DFT results

r²SCAN+D3(BJ) predicts that GeSSe in P3m1, No. 156 has a Hill shear modulus of 24.65 GPa, an E_VRH of 61.20 GPa, an elastic constant C11 of 150.6 GPa, an elastic constant C12 of 42.83 GPa, an elastic constant C13 of 10.68 GPa and an elastic constant C33 of 31.72 GPa.